According to DFT-PBEsol, LuLaO2 [R-3m] has an electronic DOS in a window of about ±0.2 eV centered on the Fermi energy of 0.259 states/eV per atom, a VRH shear modulus G of 98.30 GPa, a VRH Young's modulus of 238.4 GPa, an elastic stiffness coefficient c11 of 278.4 GPa, an elastic stiffness coefficient c12 of 67.51 GPa and an elastic stiffness coefficient c13 of 84.42 GPa. According to DFT (LDA), InRu2Zr [Fm-3m] has an electronic DOS in a window of about ±0.2 eV centered on the Fermi energy of 1.030 states/eV per atom, an average band velocity magnitude at EF of 3.033 10⁵ m/s, a VRH shear modulus G of 79.95 GPa, a VRH Young's modulus of 212.9 GPa, an elastic stiffness coefficient c11 of 293.3 GPa and an elastic stiffness coefficient c12 of 169.2 GPa. At the LDA (VWN) level, TiPt2Cu [I4/mmm] shows an electronic DOS in a window of about ±0.2 eV centered on the Fermi energy of 0.439 states/eV per atom and an average band velocity magnitude at EF of 4.862 10⁵ m/s. At the DFT-r2SCAN level, AlGa2PSb2 [P3m1] (-1% biaxial strain in the (10-10) plane) shows an electronic DOS in a window of about ±0.2 eV centered on the Fermi energy of 0.025 states/eV per atom, an E_strain of 2.138 meV atom⁻¹ and a mean in-plane normal stress in the tension-positive convention of -1.328 GPa. At the HSE12s level, CuLaSc2 [P4mm] (on the lattice of LaY2Cu) shows an electronic DOS in a window of about ±0.2 eV centered on the Fermi energy of 1.496 states/eV per atom and an average band velocity magnitude at EF of 1.675 10⁵ m/s. According to DFT (LDA), Au2Ca4PSb [P2/m] (on the lattice of Ca4Au2AsP) has an electronic DOS in a window of about ±0.2 eV centered on the Fermi energy of 0.249 states/eV per atom. According to DFT-PBEsol, BaLaNi2Bi2 [P-3m1] has an electronic DOS in a window of about ±0.2 eV centered on the Fermi energy of 0.850 states/eV per atom. At the DFT-r2SCAN level, Al3Ta2 [Fdd2] shows an electronic DOS in a window of about ±0.2 eV centered on the Fermi energy of 0.545 states/eV per atom. According to AM05, AuInNiPd [Pmmm] (-3% biaxial strain in the (001) plane, other dimensions held) has an electronic DOS in a window of about ±0.2 eV centered on the Fermi energy of 0.269 states/eV per atom, an E_strain of 35.69 meV atom⁻¹ and a mean in-plane normal stress in the tension-positive convention of -13.71 GPa. At the DFT-r2SCAN level, Ir2LaZr2 [I4/mmm] (at 1 GPa) shows an electronic DOS in a window of about ±0.2 eV centered on the Fermi energy of 0.702 states/eV per atom. At the DFT (LDA) level, NiTa [P4/nmm] shows an electronic DOS in a window of about ±0.2 eV centered on the Fermi energy of 0.544 states/eV per atom, an average band velocity magnitude at EF of 4.229 10⁵ m/s, a VRH shear modulus G of 86.13 GPa, a VRH Young's modulus of 231.2 GPa, an elastic stiffness coefficient c11 of 309.7 GPa and an elastic stiffness coefficient c12 of 222.8 GPa. At the WC level, CaCuP2Pd [I-4m2] shows an electronic DOS in a window of about ±0.2 eV centered on the Fermi energy of 0.211 states/eV per atom. According to BEEF-vdW, 1T-zirconium ditelluride [P-3m1] (+1% uniaxial strain along [11-20]) has an electronic DOS in a window of about ±0.2 eV centered on the Fermi energy of 0.292 states/eV per atom, an average band velocity magnitude at EF of 4.044 10⁵ m/s, an E_strain of 0.474 meV atom⁻¹ and a uniaxial normal stress (compression negative) of 0.549 GPa. At the mBEEF level, PS4Zn2 [I-42m] (on the lattice of Cu2PS4) shows an electronic DOS in a window of about ±0.2 eV centered on the Fermi energy of 0.474 states/eV per atom. At the DFT (LDA) level, Ni2Zn3Zr [P6/mmm] shows an electronic DOS in a window of about ±0.2 eV centered on the Fermi energy of 0.648 states/eV per atom. According to DFT-PBEsol, Pd2W [Immm] has an electronic DOS in a window of about ±0.2 eV centered on the Fermi energy of 0.569 states/eV per atom, an average band velocity magnitude at EF of 4.957 10⁵ m/s, a VRH shear modulus G of 122.3 GPa, a VRH Young's modulus of 318.9 GPa, a Hill-averaged Poisson ratio of 0.304 and a polycrystalline longitudinal sound velocity of 5.373 km/s.